Calculated properties

Within r2SCAN ΔSCF, an In atom (with a share of the trapped electrons; neighbours O at 2.09, 2.22, 2.28 and 2.34 Å; nearest metal In at 2.88 Å; 2.95 Å from the defect) at interstitial H (charge -1; as a hydroxyl; nearest metals Zn at 2.3 Å, Zn at 2.3 Å, Zn at 2.4 Å, Zn at 2.5 Å and Zn at 2.7 Å) in amorphous ternary oxide containing indium and zinc in a mole ratio of 1 to 3 (remark: not checked against measurements; a learned potential made the glass; it may ionize in a larger cell; metals trap two of the electrons, and in HSE06 such forms are almost never as stable as charge +1; includes a lasting rearrangement of the glass; without the cell's charged background, about 0.2 eV higher per unit of positive charge) is found to have an In 3d chemical shift in binding energy, referenced to the average of all In sites in the defect-free film of -0.23 eV.